orthorhombic TiSi2 (Cmcm), Cr hopping between interstitial positions, axes a < c < b by PBEsol on r2SCAN geometries => magnetic moment of Cr at the transition state 0.78 Bohr magnetons